Calculated properties

According to SevenNet-l3i5 (machine-learned potential), HfZr3Ti2N6 (hafnium zirconium titanium nitride) (space group No. 164) (+3% uniaxial deformation along [11-20], cell otherwise fixed) has a strain energy E_s of 12.36 meV per atom and a stress along the uniaxial loading direction (positive for tension) of 11.36 GPa.
At the GGA-PBEsol level, Mg2SSe (space group No. 115) (under biaxial strain of +2% in the (001) plane, other dimensions fixed) (remark: without LO-TO splitting) shows a maximum zone-center phonon frequency (no LO-TO splitting) of 308 cm^-1.
At the r²SCAN level, Bi2ZnSiO6 (space group No. 146) shows an effective mass of electrons of 0.56 m_e.
According to WC, MoIr (space group P-6m2) (remark: doubtful: it includes the strain energy of another functional's geometry) has an energy per atom referenced to the P-3m1 structure of -314.1 meV per atom.
According to r²SCAN, InGaSbBi (space group No. 160) (remark: doubtful) has a formation energy from the elements of -0.08 eV per atom.
According to PBE+U, Li3Ni3VO8 (space group R-3m) has a formation energy from the elements of -1.73 eV per atom.
According to rSCAN, YGa5N6 (yttrium gallium nitride) (space group No. 164) (remark: doubtful: it includes the strain energy of another functional's geometry) has a formation energy from the elements of -0.41 eV per atom.
At the GGA-PBE level, Ga5AlN6 (space group Cm) (-3.6% uniaxial strain along [010]) shows a calculated smallest valence-to-conduction band gap at the same k-point of 1.939 eV.
At the optB88-vdW level, TaNb3N4 (tantalum niobium nitride) (space group No. 166) (at 1.5 GPa) shows an electronic DOS in a window of about ±0.2 eV centered on the Fermi energy of 0.456 states/eV per atom.
According to optB88-vdW, cubic double perovskite barium magnesium tungstate (under biaxial strain of -1.6% in the (001) plane) has a strain energy E_s of 5.357 meV per atom and an average of the two in-plane principal stresses (tension taken as positive) of -4.130 GPa.
According to r²SCAN, Zr2Si4CGe5 (space group No. 156) has an electronic DOS in a window of about ±0.4 eV centered on the Fermi energy of 0.573 states/eV per atom.
According to GGA-PBE, intermetallic CaZnCo2Al8 (space group No. 65) has a crystallographic density D_x of 3.530 g/cc, a mean nearest-neighbour (NN) spacing of 2.504 Å, a lattice parameter along the a axis of 7.946 Å, a lattice parameter b of 13.85 Å, a cell parameter along the c axis of 3.754 Å and a Zn-site bond length averaged over the 2 nearest neighbours of 2.350 Å.
At the GGA-PBEsol level, HfTeF2 (space group P4/mmm) (+2% biaxial strain in the (001) plane, other dimensions held) (remark: doubtful) shows a shortest Hf nearest-neighbour distance of 2.093 Å and a distance from hafnium to the furthest atom in its first coordination sphere of 2.093 Å.
According to GGA-PBEsol, intermetallic Fe4Co3Ni (space group No. 25) (under biaxial strain of -1% in the (010) plane) has a distance from nickel to the furthest atom in its first coordination sphere of 2.548 Å and a relative change in the (010) interplanar spacing of 0.589 %.
At the PET-OMAD-S (machine-learned potential) level, YSc3InN5 (space group Cm) shows a lowest optical phonon frequency at Γ (imaginary shown as negative) of 114.5 cm^-1.
At the GGA-PBEsol level, NaAgB2H8 (space group P3m1) (remark: doubtful) shows a reciprocal of the direction-averaged inverse hole effective mass of 0.733 m_e.
According to r²SCAN, molybdenum mononitride (MoN) (space group No. 194) (under biaxial strain of -2.4% in the (0001) plane, other dimensions fixed) has an electronic DOS in a window of about ±0.2 eV centered on the Fermi energy of 0.327 states/eV per atom, a strain energy E_s of 32.50 meV per atom and an average of the two in-plane principal stresses (tension taken as positive) of -23.14 GPa.
At the GGA-PBEsol level, intermetallic Fe2CoNi2 (space group No. 166) (under biaxial strain of +1.5% in the (0001) plane) shows an electronic DOS in a window of about ±0.2 eV centered on the Fermi energy of 1.123 states/eV per atom, a spin polarization near E_F of -63.83 %, a maximum site-projected spin moment of 2.442 μB, a strain energy E_s of 6.453 meV per atom and an average of the two in-plane principal stresses (tension taken as positive) of 6.385 GPa.
According to PBE+D3(BJ), ReSSe (space group P-1) (+2% biaxial strain in the (001) plane, other dimensions held) has an effective mass of electrons of 0.71 m_e.
According to GGA-PBE, CoCu (space group Pm-3m) has an electronic DOS in a window of about ±0.2 eV centered on the Fermi energy of 0.929 states/eV per atom, a mean Fermi speed of 3.036 10⁵ m/s, a spin polarization near E_F of -67.94 %, a maximum site-projected spin moment of 1.502 μB and an energy per atom referenced to the P2/m structure of 134.1 meV per atom.
According to rev-vdW-DF2, MoSeTe (space group P-6m2) (+2% biaxial strain in the (0001) plane) has a lowest optical phonon frequency at Γ (imaginary shown as negative) of 24.60 cm^-1.
According to PET-OMat-S (machine-learned potential), PtPb3P2 (platinum lead phosphide) (space group No. 1) has a bulk elastic modulus of 50 GPa.
According to WC, ZrHf2Si3O12 (space group No. 1) has a calculated energy band gap of 4.75 eV.
At the GGA-PBE level, Cd2MgS2Se (space group P3m1) shows an elastic stiffness constant C33 of 84.93 GPa and an elastic stiffness constant C44 of 14.54 GPa.